Compound & Case & Functional & Remark & Isotropic hyperfine coupling constant of ¹⁷⁷Hf [MHz] & Dipolar ¹⁷⁷Hf hyperfine coupling constant T (A∥ = a$_{iso}$ + 2T) [MHz] \\
\hline
baddeleyite-type HfO$_{2}$ & Ni at an interstitial site (Ni$_\text{i}$), charge +1, spin 1/2, about Ci symmetry, nucleus: Hf with 7 O at 2.05 to 2.22 Å, 2.93 Å from the atom with the most spin, mean of 2 alike & DD-PBE0 on HSE06 geometries & hardly checked against measurements for such a metal; the isotropic part lacks core polarization & -1.69 & -0.05 \\